Simulation summary

Within DD-PBE0 on HSE06 geometries, Os replacing Al (Os_Al) in wurtzite AlN in No. 186 (charge +3, spin 1, about C3v symmetry) is found to have a net spin on all the Al atoms of 0.14 electrons, a net spin on all the N atoms of 0.69 electrons and a net spin on all the Os atoms of 1.16 electrons.

Within HSE06 hybrid DFT, a defect pair of N replacing O and Cu in an interstitial position (N_O–Cuᵢ) in α-Al₂O₃ (charge +1, spin 1/2, about C1 symmetry) is found to have a net spin on all the Al atoms of 0.01 electrons, a net spin on all the Cu atoms of 0.63 electrons, a net spin on all the N atoms of 0.16 electrons and a net spin on all the O atoms of 0.20 electrons.